Calculated properties

Ru(chd)(CO) adsorbed on Al-terminated RuAl(100), chd: 1,3-cyclohexadiene by r²SCAN+rVV10//rev-vdW-DF2 (remark: the same calculation in rev-vdW-DF2 missed its lab check) => ΔEf [Ru(s), CH4(g), H2O(g), H2(g) reference] 7.15 eV
iPr-amd adsorbed on Ni/Si-terminated NiSi(111), iPr-amd: N,N'-diisopropylacetamidinate by optB88-vdW//rev-vdW-DF2 (remark: the same calculation in rev-vdW-DF2 missed its lab check) => formation energy referenced to gas-phase CH4, NH3 and H2 4.39 eV
CH3CH2CH2C adsorbed on Al-terminated theta-CuAl2(001) by optB88-vdW//rev-vdW-DF2 (remark: the same calculation in rev-vdW-DF2 missed its lab check) => ΔE_form (ref. CH4(g) and H2(g)) 2.46 eV
CH3C(CH2)(CH3)N adsorbed on the Mo(321) surface by optB88-vdW//rev-vdW-DF2 (remark: the same calculation in rev-vdW-DF2 missed its lab check) => formation energy referenced to gas-phase CH4, NH3 and H2 0.87 eV
c-CCH2CH2CHCHCH2CHCH/Rh(211) by RPBE//rev-vdW-DF2 (remark: the same calculation in rev-vdW-DF2 missed its lab check) => ΔE_form (ref. CH4(g) and H2(g)) 8.87 eV
CH2CHCH adsorbed on the Co/Si-terminated CoSi2(110) surface by r²SCAN+rVV10//rev-vdW-DF2 (remark: the same calculation in rev-vdW-DF2 missed its lab check) => ΔE_form (ref. CH4(g) and H2(g)) 2.35 eV
O vacancy occupied by a single H atom in amorphous In-Ga-Zn-O (In:Ga:Zn = 5:1:3), mean over sites, Fermi level at the conduction band minimum, against ½O2 and ½H2 by DD-PBE0 (remark: a learned potential made the glass; not checked against measurements; some of its traps are shallow in r2SCAN, and may ionise in a larger cell) => E_f (q = -1) 4.60 eV
Si2 on Ni-terminated δ-Ni2Si(100), axes b < a < c by RPBE//rev-vdW-DF2 (remark: the same calculation in rev-vdW-DF2 missed its lab check) => ΔE_form (ref. SiH4(g) and H2(g)) -0.98 eV
Al(CH3)3I surface species on an Al3Ti(110) slab with aluminum termination by rev-vdW-DF2 (remark: this method missed its lab check) => ΔEf [Al(s), CH4(g), HI(g), H2(g) reference] -0.14 eV
NCCN adsorbed on the Ru(0001) surface by RPBE//rev-vdW-DF2 (remark: the same calculation in rev-vdW-DF2 missed its lab check) => formation energy referenced to gas-phase NH3, CH4 and H2 5.53 eV
Hf(HI)(NH) adsorbed on the Hf/N-terminated HfN(100) surface by RPBE//rev-vdW-DF2 (remark: the same calculation in rev-vdW-DF2 missed its lab check; the program warned about an electronic state; some starts fell apart, so it may be short-lived) => ΔEf [Hf(s), HI(g), NH3(g), H2(g) reference] -0.16 eV
adsorbed PO on the Al-terminated γ-TiAl(110) surface by rev-vdW-DF2 (remark: this method missed its lab check) => formation energy referenced to gas-phase H2O, PH3 and H2 -1.61 eV
Ni(CH2CHCH) surface species on a NiSi2(111) slab with silicon termination by RPBE//rev-vdW-DF2 (remark: the same calculation in rev-vdW-DF2 missed its lab check) => ΔEf (vs. Ni(s), CH4(g), H2(g)) 3.63 eV
F on O's site in amorphous In-Zn oxide (In:Zn = 1:3), mean over sites, Fermi level at the conduction band minimum, against ½F2 and ½O2 by DD-PBE0 (remark: a learned potential made the glass; not checked against measurements; some sites trap no further electrons) => E_f (q = +1) -0.79 eV
an O vacancy near the interface of amorphous HfO2 on amorphous InGaZnO4, 4.3 Å into the amorphous HfO2 from interface 1, at a site bonded to 3 Hf, Fermi level at the VBM of amorphous InGaZnO4, against O2 molecules by HISS (remark: one site in one model; a nearby site is lower; a lower state of another sort isn't counted; includes a wider rearrangement of the stack; a lower structure may be missing; not checked against measurements) => E_f (q = +2) -3.23 eV
AlHCl surface species on an Al3Ta(110) slab with aluminum termination by r²SCAN+rVV10//rev-vdW-DF2 (remark: the same calculation in rev-vdW-DF2 missed its lab check) => energy of formation from Al(s) and HCl(g) -1.77 eV
Ir adatom on I/Ir(111) at a precoverage of 3.9 I per nm², slab area 1.03 × 10⁻¹⁴ cm² per cell by optB88-vdW//rev-vdW-DF2 (remark: the same calculation in rev-vdW-DF2 missed its lab check on clean surfaces) => formation energy, Ir(s) reference 1.36 eV, ΔE_ads relative to the clean surface (positive = weaker adsorption) -0.38 eV
CH3C(CH)NC(CH3)(O)NC(CH2)CH2 adsorbed on Cu(111) by optB88-vdW//rev-vdW-DF2 (remark: the same calculation in rev-vdW-DF2 missed its lab check) => formation energy with CH4(g), NH3(g), H2O(g) and H2(g) as reference species 10.37 eV
F dopant at the O site of amorphous In-Ga-O with cation ratio In:Ga = 2:1, where the host O had bonds of 1.83 Å to Ga and 2.03 and 2.11 Å to In, Fermi level at the bottom of the conduction band, with respect to 1/2 F2 and 1/2 O2 by DFT-r2SCAN (remark: a learned potential made the glass; not checked against measurements; one site in one model) => E_f (q = +1) -1.17 eV
SiH2OC(CH3)(CHC(CH3)(O)) adsorbed on Sc/Si-terminated ScSi(010) (axes c < a < b) by RPBE//rev-vdW-DF2 (remark: the same calculation in rev-vdW-DF2 missed its lab check; the program warned about an electronic state) => formation energy with CH4(g), H2O(g), SiH4(g) and H2(g) as reference species 4.59 eV
substitutional N at the O site in a-InGaZnO with In:Ga:Zn = 3:2:1, O site originally coordinated by two Ga (1.98, 2.11 Å) and two In (2.12, 2.19 Å), Fermi level at the CBM, relative to ½N2 and ½O2 by HISS (remark: a learned potential made the glass; not checked against measurements, and a related check on crystals missed; one site in one model) => E_f (q = +1) 6.62 eV, E_f (q = -1) 3.61 eV
F interstitial in amorphous In-Ga-Zn-O (In:Ga:Zn = 1:4:1), site occupied as fluoride at defect charge -1, F bound 1.84 Å from Ga and 2.44 Å from Zn, electron chemical potential at the CBM, ½F2 reference state by HSE06 (relaxed in HSE06) (remark: a learned potential made the glass; not checked against measurements; one site in one model) => E_f (q = -1) -3.96 eV
cyclo[CH(SiH2)CHCHCHCH](ads) on NbSi2(10-12), Si-terminated by RPBE//rev-vdW-DF2 (remark: the same calculation in rev-vdW-DF2 missed its lab check) => formation energy referenced to gas-phase SiH4, CH4 and H2 6.11 eV
a-Al2O3/a-SiO2 interface with a nearby oxygen vacancy, 5.2 Å deep in amorphous Al2O3 measured from interface 1, site bonded to 4 Al atoms, Fermi level at its own VBM, O2 molecules as reservoir by DFT-HSE06 (remark: one site in one model; not converged with the cell's size; not checked against measurements) => E_f (q = -2) 16.87 eV